Simulation summary

Task: estimate the ωB97M-V//ωB97X-D3(BJ) result for the gas-phase dissociative ionization e⁻ + SiCl3(hmds) → SiCl2(hmds)⁺ (rearranged) + Cl + 2 e⁻ (hmds: bis(trimethylsilyl)amido) (remark: not checked against measurements).
Answer: thermochemical threshold at 0 K 10.16 eV